Task: estimate the r2SCAN result for Mg3CdPo4 in P-43m.
Answer: r2SCAN gap without the coupling 1.27 eV